aqueous [Mn(C2H4NO2)(OH)(H2O)3], distorted octahedral, sextet, ligand bound by 1 amine N and 1 carboxyl O; ligand, in any protonation state: glycinate; ωB97M-V/SMD//B3LYP-D4 with no outer waters; Mn-O(carboxyl) bond order (Wiberg) 0.17; Wiberg index of the manganese–amine nitrogen bond 0.17; Wiberg bond index (WBI) between Mn and the hydroxo ligand 0.31; WBI_min(Mn–OH2) 0.10; max Wiberg BO for Mn–aqua bonds 0.12